{"formula": "ScZr2Ag6", "sg": "R-3m", "xc": "r2SCAN meta-GGA", "principal component of the electric field gradient at the scandium site [×10²¹ V/m²]": 1.00, "quadrupole asymmetry parameter for scandium": 0.00, "abs(CQ) for Sc [MHz]": 5.31, "highest NQR transition frequency for Sc [MHz]": 1.14, "principal component of the electric field gradient at the zirconium site [×10²¹ V/m²]": 5.27, "quadrupole asymmetry parameter for zirconium": 0.00}
{"formula": "LaFe2Si", "sg": "R3m", "xc": "r2SCAN meta-GGA", "net magnetization [μB per atom]": 0.9}
{"formula": "Ra2NdCu2NbO8", "sg": "P4/mmm", "xc": "r2SCAN meta-GGA", "shortest Nb–O distance [angstrom]": 1.96, "shortest Cu–O distance [angstrom]": 2.00, "shortest Nd–O distance [angstrom]": 2.50, "shortest Ra–O distance [angstrom]": 2.85}
{"formula": "Sc4CoRh2", "sg": "R-3m", "xc": "r2SCAN meta-GGA", "Bader volume averaged over Sc sites [Å3]": 11.8, "Bader volume averaged over Co sites [Å3]": 18.6, "Bader volume averaged over Rh sites [Å3]": 31.1}
{"formula": "Ca3YSb2", "sg": "Immm", "xc": "r2SCAN+rVV10", "DOS at the Fermi level (SOC included) [per eV per atom]": 0.45}
{"formula": "Cs3TlMg2I8", "sg": "P-3m1", "xc": "r2SCAN+rVV10", "mean atoms-in-molecules (AIM) charge on Cs [e]": 0.86, "mean atoms-in-molecules (AIM) charge on Tl [e]": 0.58, "mean atoms-in-molecules (AIM) charge on Mg [e]": 1.65, "mean atoms-in-molecules (AIM) charge on I [e]": -0.81}
{"formula": "FeNi9Si2", "sg": "P4/mmm", "xc": "r2SCAN meta-GGA", "principal component of the electric field gradient at the iron site [×10²¹ V/m²]": 1.54, "quadrupole asymmetry parameter for iron": 0.00, "principal component of the electric field gradient at the silicon site [×10²¹ V/m²]": 0.04}
{"formula": "Ta4AlB10", "sg": "P6/mmm", "xc": "r2SCAN meta-GGA", "R(450 nm) [%]": 53, "R(550 nm) [%]": 60, "R(633 nm) [%]": 66, "R(650 nm) [%]": 66}
{"formula": "Y5Ru4Pd", "sg": "P4/mmm", "xc": "r2SCAN meta-GGA", "lightness in the CIE L*a*b* color space": 73, "colour parameter a*": 6, "b* coordinate in CIELAB colour space": 6, "C*ab": 9}
{"formula": "Cs4Ca3PuCl12", "sg": "Im-3m", "xc": "r2SCAN+rVV10", "energy separation to the next valence band of the same spin [eV]": 0.00}
{"formula": "VW4Ir5", "sg": "P4/mmm", "xc": "r2SCAN meta-GGA", "Fermi-level density of states [per eV per atom]": 0.48}
{"formula": "C12H32S2Si4", "sg": "P-1", "xc": "r2SCAN+rVV10 shifted to the HSE06 gap", "absorption threshold for vertical transitions at α = 1 μm⁻¹ [eV]": 5.26, "computed absorption onset energy minus bandgap [eV]": 0.30, "absorption threshold for vertical transitions at α = 10 μm⁻¹ [eV]": 6.54, "direct contribution to the absorption coefficient at 589 nm [per μm]": 0.00, "limiting efficiency of a 0.5-micrometre-thick solar cell based on the direct absorption spectrum [%]": 0.0}
{"formula": "Zr6IrPd", "sg": "I4/mmm", "xc": "r2SCAN meta-GGA", "modulus of elasticity in shear [GPa]": 50.3, "E [GPa]": 133, "Poisson's ratio (μ)": 0.32, "crystallographic density Dx [g/cm³]": 8.56, "bulk modulus (K) [GPa]": 121, "universal anisotropy": 0.49}
{"formula": "SiHTe", "sg": "C2/m", "xc": "r2SCAN+rVV10", "tellurium 5p band centre (filled states only, valence band top at zero) [eV]": -2.18}
{"formula": "La2Ir4GaSi3", "sg": "P-4m2", "xc": "r2SCAN meta-GGA", "Bader volume averaged over La sites [Å3]": 19.4, "Bader volume averaged over Ir sites [Å3]": 22.8, "Bader volume averaged over Ga sites [Å3]": 12.7, "Bader volume averaged over Si sites [Å3]": 11.9}
{"formula": "Sr2CdAsP", "sg": "Cmc21", "xc": "r2SCAN+rVV10 shifted to the HSE06 gap", "refractive index along the a axis at 589 nm": 3.43, "index of refraction along b at a wavelength of 589 nm": 3.49, "refractive index at 589 nm for light polarized along c": 3.38}